## Fr2WOCl5 [I4mm], (001) in-plane biaxial strain of +3%
r²SCAN results
calculated band-gap energy: 0.0 eV

## NaVNiAs2 [I-4m2]
r²SCAN results
calculated band-gap energy: 0.0 eV